r2SCAN ΔSCF on r2SCAN+rVV10 geometries gives a Ge atom (in Cl2Ge; bonded to 2 Cl, and to Ge of the surface) of reacted GeCl4 (split into Cl2Ge (on Ge) and 2 × Cl (on Ge)) on bare Ge(100) in the p(2×2) buckled-dimer reconstruction (surface coverage 0.78 nm⁻²) (remark: not checked against measurements; a 3p hole stands in for the 3d one; other products may be lower; less sure, as electrons probably drifted into a level that the hole pulls down) a core-level Ge 3d5/2 binding-energy shift (relative to Ge bonded to 4 Cl in gaseous GeCl4) of -4.15 eV and a final-state (screening) part of the Ge 3d5/2 shift (relative to Ge bonded to 4 Cl in gaseous GeCl4) of -2.31 eV.

HSE06 on r2SCAN+rVV10 geometries gives Pca2₁ HfO2 with 6.25% Er on cation sites, compensated by vacancies on 1.56% of O sites ((111) layer under equibiaxial strain of 0%, one Hf30Er2O63 special quasi-random cell, domain-wall-free polarization reversal through the tetragonal phase) (remark: 4f levels left out) a theoretical band gap (at the transition state) of 5.42 eV.

r2SCAN+rVV10 predicts that an unsupported 6-cation-layer (001) slab cleaved from ferroelectric o-Hf0.5Zr0.5O2 (Pca21) (polar axis c, Hf and Zr in alternate planes, 1×2 cell, with 2 × (OH⁻ added on the positive face and H⁺ added on the negative face), doped with 1 Y for Hf and 1 interstitial H per 53 Å² cell, dopants in the outermost cation layer at the polarization's negative face) (remark: not checked against measurements; sensitive to the arrangement of H; the k-mesh can miss a band edge) has an ionisation energy (polarization's positive face) of 6.82 eV, an ionisation energy (polarization's negative face) of 5.61 eV, an electron affinity (polarization's positive face) of 2.65 eV, an electron affinity (polarization's negative face) of 1.44 eV and a theoretical band gap (counting any surface states) of 4.17 eV.

PBEsol + Kubo-Greenwood gives randomly distributed substitutional Re on Mo sites in molybdenum (Im-3m, No. 229) (25.0 defects per 100 lattice sites, static lattice, directionally averaged) (remark: spin-orbit coupling, which is left out, would probably raise it) a residual resistivity of 5.3 μΩ cm and a residual resistivity per defect concentration of 0.21 μΩ cm per % of sites.

r2SCAN on r2SCAN+rVV10 geometries gives a surface F atom (bonded to Al; 0.1 Å below the adsorbate-free surface's top heavy atom; F-Al 1.68 Å) beside intact adsorbed SiH4 on AlN(0001), with three F for every four top Al atoms (coverage 1.00 per nm²) (remark: the slab has an unscreened polarization field; a bond of the surface opens) a Bader charge of F (ground state) of -0.86 e and a Bader charge of F (with the core hole, counting its charge) of -0.02 e.

harmonic transition-state theory on RPBE//rev-vdW-DF2 predicts that CH3CH2CH2CH(ads) → CH3CH2CH2C(ads) + H(ads) on RuAl(110) with mixed Al/Ru termination (remark: no saddle was found on the path) has a log10 of the forward rate constant in s⁻¹ (200 °C) of 10.9, a log10 of the forward rate constant in s⁻¹ (300 °C) of 11.5, a log10 of the forward rate constant in s⁻¹ (400 °C) of 11.9 and a log10 of the backward rate constant in s⁻¹ (300 °C, per site at unit coverages) of 3.7.

DFT-HSE06 predicts that an iron interstitial defect (Fe(i)) in ferroelectric orthorhombic hafnia (remark: a lower state may be missing; a charge may not be stable; the carriers may be the host's own; this method missed its lab check) has a highest stable charge of 5 e.

ωB97M-V/SMD//B3LYP-D4 predicts that the aqueous cleavage of the Si-Si bond of SiH-Si at a corner of a ten-atom cage cut from silicon and capped with H, as on a (111) face (a cluster model of silicon) by acid hydrolysis with H3O⁺ (3 further explicit waters, etchant at 1 mol/L, direct path with no adduct) (remark: this method missed its lab check; the change with temperature is unreliable; probably too high, as the hydronium must stay beside the bond) has a Gibbs energy barrier at 80 °C (largest rise from the reactants or any minimum reached first) of 204.7 kJ/mol, a log10 of the Eyring rate per bond in s⁻¹ (80 °C, 1 mol/L of etchant) of -17.4, a Gibbs energy barrier at 160 °C (largest rise from the reactants or any minimum reached first) of 219.8 kJ/mol and a log10 of the Eyring rate per bond in s⁻¹ (160 °C, 1 mol/L of etchant) of -13.5.

r2SCAN+rVV10 predicts that a free-standing (111) film of 6 cation layers cut from monoclinic (P21/c) HfO2 (bare, doped with 2 Y for Hf and 1 O vacancy per 49 Å² cell, dopants in the outermost cation layer) (remark: this method missed its lab check) has a segregation energy from the film's middle (negative if favorable) of -1.099 eV per Y.

ωB97M-V/SMD//B3LYP-D4 gives the aqueous GaCl2(H2O)-PH2 + H3PO4 reaction (Ga–P cleavage, GaP cluster model) (with 3 extra explicit water molecules and 1 M etchant, route where the new group first attaches to the metal) (remark: this method missed its lab check; includes the metal's uptake of water; the metal may hold too few waters) an electronic energy of the third transition state relative to the separated reactants (Ga-P breaks) of -66.3 kJ/mol.

DFT (LDA) predicts that zinc blende GaN co-doped with 16.7% Sr and 16.7% Ge on the cation sites (σ = 0, single SQS configuration, Ga32Sr8Ge8N48) (remark: not checked against measurements) has a lattice constant a of 4.610 Å.

DD-PBE0 on HSE06 geometries gives the silicon-oxygen pair (Si(N)–O(N)) in β-silicon nitride (charge -1, spin 1/2, on the N site with 3 Si at a mean 1.74 Å and the N site with 3 Si at a mean 1.74 Å, about C1 symmetry, nucleus: Si with 3 N at 1.75 to 1.76 Å and 1 Si at 2.19 Å, 2.86 Å from the atom with the most spin) (remark: the isotropic part lacks core polarization) an isotropic ²⁹Si hyperfine coupling a of -35.1 MHz and an axial ²⁹Si hyperfine coupling b (A∥ = a + 2b) of -2.81 MHz.

r2SCAN+rVV10//rev-vdW-DF2 gives MoBr4 on silicon-terminated tetragonal MoSi2(112) with a pre-existing CH3 coverage of 6.5 per nm² (A = 1.24 nm²) (remark: the layer has a lower arrangement that the search missed; may include a further rebuilding of the surface; a rough estimate, and no saddle; the path's top lies elsewhere) an energy to press the molecule through the layer, relative to the gas of 0.25 eV.

RPBE//rev-vdW-DF2 predicts that the reaction AlCpI2* → AlCpI* + I* on Al/Cu-terminated η2-CuAl(001) (axes b < c < a) (remark: this method puts whole depositions too far uphill; an adsorbate's ring lies on the surface, and has nearly left its metal; an adsorbate has partly split) has a reaction energy (each species adsorbed separately) of -0.14 eV.

optB88-vdW//rev-vdW-DF2 gives CH3CH(CH3)OH(ads) → CH3CH(CH3)O(ads) + H(ads) on Ru(0001) at a Cl precoverage of 5.9 nm⁻² (A = 1.02 nm²) (remark: the same calculation in rev-vdW-DF2 missed its lab check on clean surfaces' barriers) an activation barrier from the adsorbed reactant of 1.06 eV and an energy of the transition state less that on the clean surface, both relative to the gas of 0.12 eV.

DD-RSH-CAM gives a gold interstitial defect (Au(i)) in Al2SbAs (P-4m2, No. 115) (atomically ordered alloy) a distance from the Au atom to its nearest neighbour, Al (charge +1) of 2.60 Å.

transition-state theory on ωB97M-V//PBE0-D3(BJ) gives the gas-phase reaction SnH3Ph → SnH2 + C6H6 (remark: not checked against measurements) a log10 of the high-pressure rate constant in s⁻¹ (200 °C) of -11.5, a log10 of the high-pressure rate constant in s⁻¹ (300 °C) of -7.1 and a log10 of the high-pressure rate constant in s⁻¹ (400 °C) of -4.0.

DD-r2SCAN gives Al on Si's site next to Zr on Si's site in α-quartz SiO2 (P3221) (net spin 2 μB at charge +1 and 1 μB at charge 0, in a metastable form at charge 0) (remark: it has rearranged away from the named sites; the same atoms are lower as another defect; the carrier changes its orbital on the way; one vibration describes it poorly; such barriers missed their lab check, and real ones can be far lower) a Marcus capture barrier (hole capture at charge 0) of 0.00 eV.

ωB97M-V/SMD//B3LYP-D4 with 12 explicit outer waters predicts that the [Pd(C2H3N3)2(H2O)2]2+ cation in aqueous media (square planar, singlet, ligand bound by 2 ring N, protonated at ring N ×2; ligand, in any protonation state: 1,2,4-triazole) has a total intrinsic atomic orbital charge on the outer waters of 0.49 e.

harmonic transition-state theory on rev-vdW-DF2 predicts that the SiIOCH(CH2N(CH3)2)(CH3)* → dmap* + SiI* step on NiSi(010) (Ni/Si termination, axes b < a < c) (dmap: 1-dimethylamino-2-propoxide) (remark: this method missed its lab check on barriers; the saddle has no imaginary mode on a rigid slab) has a log10 of the forward rate constant in s⁻¹ (200 °C) of 11.1, a log10 of the forward rate constant in s⁻¹ (300 °C) of 11.3, a log10 of the forward rate constant in s⁻¹ (400 °C) of 11.4 and a log10 of the backward rate constant in s⁻¹ (300 °C, per site at unit coverages) of 8.6.

LAK on r2SCAN geometries predicts that diamond (Fd-3m) with Sn on 3.12% of the C sites (5.5×10²¹ cm⁻³) (periodic array of neutral dopants, at the undoped r2SCAN lattice, no spin-orbit coupling) (remark: not checked against measurements) has a mean energy of the Sn p level in the valence band (above the valence band edge) of -1.30 eV, a bottom of the Sn p level in the valence band (above the valence band edge) of -1.71 eV, a top of the Sn p level in the valence band (above the valence band edge) of -0.79 eV, a filling of the Sn p level in the valence band of 100 % and a share on Sn of the Sn p level in the valence band of 29 %.

HSE06 ΔSCF on r2SCAN geometries gives an In atom (with a share of the trapped electrons; neighbours O at 2.19, 2.24, 2.40 and 2.50 Å; nearest metal Zn at 2.62 Å; 1.8 Å from the defect) at an O vacancy with one H 2.8 Å away (charge -1; as H on metal; the missing O was bonded to 2 In and 1 Zn; the metals nearest to the vacant site are In at 1.8 Å, Zn at 1.9 Å, In at 2.5 Å, Zn at 2.7 Å and In at 3.6 Å) in a-InZnO (In:Zn = 5:1) (remark: not checked against measurements; a learned potential made the glass; it may ionize in a larger cell; metals trap two of the electrons, and in HSE06 such forms are almost never as stable as charge +1; without the cell's charged background, about 0.2 eV higher per unit of positive charge) a core-level In 3d binding-energy shift (relative to its element's mean in the defect-free film) of -0.67 eV.

HSE06 on r2SCAN geometries predicts that an O atom (bonded to 4 In; 3.54 Å from the defect) at an O vacancy (charge +2; the missing O was bonded to 3 In; nearest metals In at 2.3 Å, In at 2.4 Å, In at 3.3 Å, In at 3.4 Å and In at 4.0 Å) in amorphous In2O3 (remark: such values missed their lab check; a learned potential made the glass; includes a lasting rearrangement of the glass) has a quadrupole coupling C_Q of ¹⁷O of 2.70 MHz.

r2SCAN+rVV10 predicts that one H2O molecule in glassy TiSi2O6 (static structure, most stable location in one simulation box, center-to-nearest-atom distance in undisturbed glass: 2.09 Å, shortest contact: H···O 1.61 Å) (remark: a learned potential made the glass; bonds of the glass change) has a harmonic wavenumber of the guest with the glass held still (7th highest mode) of 440 cm-1, a harmonic wavenumber of the guest with the glass held still (8th highest mode) of 280 cm-1 and a harmonic wavenumber of the guest with the glass held still (9th highest mode) of 140 cm-1.